Calculated properties

RPBE on rescaled r2SCAN geometries gives a freestanding (110) thin film (t = 0.84 nm) of RuAl (Pm$\bar{3}$m) (4 ML thick) (remark: functionals differ widely on its moments) a maximum atomic magnetic moment of 0.00 μ_B.

RPBE on rescaled r2SCAN geometries gives an unsupported Ø 0.57 nm nanowire with [111] axial orientation, made of Ir (Fm$\bar{3}$m) (12-atom repeat unit) (remark: functionals differ widely on its moments) a maximum atomic magnetic moment of 0.32 μ_B, a minimum atomic magnetic moment m$_{min}$ (negative when opposite to the largest moment) of -0.32 μ_B and a Σμ_i over all atoms in the 12-atom cell of 0.58 μ_B.